First-principles data

Task: estimate the WC result for CoNi2Li [P4/mmm].
Answer: net magnetization 0.6 μB per atom

Q: What does r2SCAN-L give for VSe5 [Cmcm] (spins ferromagnetic)?
A: The net magnetization is 0.2 μB per atom.

Task: estimate the M05-2X result for Li2EuGeS4 [I-42m] (under biaxial strain of -0.75% in the (100) plane).
Answer: net magnetization 0.9 μB per atom

Q: What does PBEsol give for Fe6PtNi [Fm-3m]?
A: The net magnetization is 2.1 μB per atom.

Task: estimate the mBEEF result for Fe3CoPd4 [C2/m].
Answer: net magnetization 1.6 μB per atom

Task: estimate the TM result for Mn3Ni [I4/mmm].
Answer: net magnetization 0.4 μB per atom

Task: estimate the r2SCAN result for WIr2Co [I4/mmm].
Answer: net magnetization 0.5 μB per atom

Task: estimate the r2SCAN+SOC result for NiAg [Pmma].
Answer: net magnetization 0.3 μB per atom

Q: What does PBEsol give for MoCo3Pt2Ni2 [P-4m2] (under 4 GPa pressure)?
A: The net magnetization is 0.6 μB per atom.

Q: What does rVV10 give for TiMnSe4 [C2/m]?
A: The net magnetization is 0.5 μB per atom.

Task: estimate the AM05+SOC result for Mo2CrPdN [P4/mmm].
Answer: net magnetization 0.1 μB per atom

Task: estimate the LDA result for Tl2CuNiCl6 [P-3m1].
Answer: net magnetization 0.1 μB per atom

Task: estimate the vdW-DF result for YMnCuP2 [I-4m2] (remark: not the ground state).
Answer: net magnetization 0.4 μB per atom

Q: What does LDA give for VCoSb [F-43m] (spins parallel)?
A: The net magnetization is 0.3 μB per atom.
As measured, VCoSb (C1_b half-Heusler, F-43m) has a saturation moment per atom of 0.06 μB.

Q: What does mTASK give for RbCoBiCl6 [P312] (spins ferromagnetic)?
A: The net magnetization is 0.3 μB per atom.

Task: estimate the HSE06 result for BaCo6As2 [P4/mmm] (+2.4% biaxial strain in the (001) plane).
Answer: net magnetization 1.3 μB per atom